First-principles data

r2SCAN gives an O atom (bonded to 3 In and 1 Zn; 3.56 Å from the defect) at interstitial H (charge -1; as a hydroxyl; nearest metals Ga at 2.6 Å, Zn at 2.6 Å, Zn at 2.7 Å, In at 3.0 Å and Ga at 3.2 Å) in InGaZnO₄ in the amorphous state (remark: such values missed their lab check; a learned potential made the glass; it may ionize in a larger cell; metals trap two of the electrons, and in HSE06 such forms are almost never as stable as charge +1; includes a lasting rearrangement of the glass) a ¹⁷O quadrupole coupling C_Q (eQV_zz/h) of -2.05 MHz and an electric field gradient asymmetry parameter of 0.76.